DFT results

compound & theory & remark & result \\
\hline
trigonal SrMg2N2(0001) deposited on triclinic In4Sn3O12(01-1) & r²SCAN+rVV10 with HSE06 band edges & - & valence band offset Ev(SrMg2N2) − Ev(In4Sn3O12) 2.39 eV; conduction band offset Ec(SrMg2N2) − Ec(In4Sn3O12) 2.55 eV \\
P21/c La2SiO5(010) on Pnnm PtO2(110) & r²SCAN+rVV10 with HSE06 band edges & - & valence band offset Ev(La2SiO5) − Ev(PtO2) -0.71 eV; conduction band offset Ec(La2SiO5) − Ec(PtO2) 3.42 eV \\
cubic SrF2(110) deposited on tetragonal SnO2(100) & r²SCAN+rVV10 with HSE06 band edges & - & valence band offset Ev(SrF2) − Ev(SnO2) -1.77 eV; conduction band offset Ec(SrF2) − Ec(SnO2) 4.45 eV \\
orthorhombic LaYO3(001) deposited on zinc-blende ZnTe(110) & r²SCAN+rVV10 with HSE06 band edges & - & valence band offset Ev(LaYO3) − Ev(ZnTe) -2.01 eV; conduction band offset Ec(LaYO3) − Ec(ZnTe) 2.31 eV \\
trigonal La2O3(0001) deposited on cubic AlP(111)A & r²SCAN+rVV10 with HSE06 band edges & - & valence band offset Ev(La2O3) − Ev(AlP) -2.72 eV; conduction band offset Ec(La2O3) − Ec(AlP) 0.28 eV \\
P-4m2 Ga2AsP(001) [zincblende (100)] on F-43m ZnSe(100), fit 2 & r²SCAN+rVV10 & not checked against measurements & valence band offset Ev(Ga2AsP) − Ev(ZnSe) 0.25 eV; conduction band offset Ec(Ga2AsP) − Ec(ZnSe) -0.13 eV \\
hexagonal BeO(11-20) deposited on trigonal SrMg2Sb2(10-11) & r²SCAN+rVV10 with HSE06 band edges & - & valence band offset Ev(BeO) − Ev(SrMg2Sb2) -5.20 eV; conduction band offset Ec(BeO) − Ec(SrMg2Sb2) 3.10 eV \\
rhombohedral La4Ti3O12(0001) deposited on λ-NdBO3(011) & r²SCAN+rVV10 with HSE06 band edges & 4f levels left out & valence band offset Ev(La4Ti3O12) − Ev(NdBO3) -0.11 eV; conduction band offset Ec(La4Ti3O12) − Ec(NdBO3) -2.03 eV \\
R-3m MgAl2Se4(0001) on Pnma SrY2O4(001) & r²SCAN+rVV10 with HSE06 band edges & - & valence band offset Ev(MgAl2Se4) − Ev(SrY2O4) 0.92 eV; conduction band offset Ec(MgAl2Se4) − Ec(SrY2O4) -2.42 eV \\
P-3m1 Ge2Sb2Te5(0001) on Fm-3m BaF2(111) & r²SCAN+rVV10 with HSE06 band edges & - & valence band offset Ev(Ge2Sb2Te5) − Ev(BaF2) 4.23 eV; conduction band offset Ec(Ge2Sb2Te5) − Ec(BaF2) -4.27 eV \\
tetragonal AgAlS2(110) deposited on tetragonal ZnGeP2(110) & HSE06 & not checked against measurements & valence band offset Ev(AgAlS2) − Ev(ZnGeP2) -1.17 eV; conduction band offset Ec(AgAlS2) − Ec(ZnGeP2) 0.15 eV \\
F-43m AlP(110) on I-42d CuAlS2(110), fit 3 & HSE06 & this method missed its lab check & valence band offset Ev(AlP) − Ev(CuAlS2) 0.27 eV; conduction band offset Ec(AlP) − Ec(CuAlS2) -0.60 eV \\
corundum-type Mg4Nb2O9(0001) deposited on anti-PbCl2-type Cs2S(001) & r²SCAN+rVV10 with HSE06 band edges & - & valence band offset Ev(Mg4Nb2O9) − Ev(Cs2S) -3.30 eV; conduction band offset Ec(Mg4Nb2O9) − Ec(Cs2S) -1.27 eV \\
rhombohedral Ga2O3(01-12) deposited on orthorhombic LaCrO3(110) & r²SCAN+rVV10 with HSE06 band edges & - & valence band offset Ev(Ga2O3) − Ev(LaCrO3) -1.35 eV; conduction band offset Ec(Ga2O3) − Ec(LaCrO3) -1.12 eV \\
rhombohedral Al6Ge5(10-11) deposited on trigonal ZrS2(0001) & r²SCAN+rVV10 with HSE06 band edges & - & valence band offset Ev(Al6Ge5) − Ev(ZrS2) 0.90 eV; conduction band offset Ec(Al6Ge5) − Ec(ZrS2) 0.03 eV \\
Pnma Ca2Si(001) on I41/a SrWO4(112) & r²SCAN+rVV10 with HSE06 band edges & - & valence band offset Ev(Ca2Si) − Ev(SrWO4) 5.50 eV; conduction band offset Ec(Ca2Si) − Ec(SrWO4) 0.23 eV \\